Simulation summary

Mn6NbV5 [Cmmm] by r²SCAN => mean Bader atomic volume of niobium 15.4 Å3, mean Bader atomic volume of vanadium 11.7 Å3, mean Bader atomic volume of manganese 14.9 Å3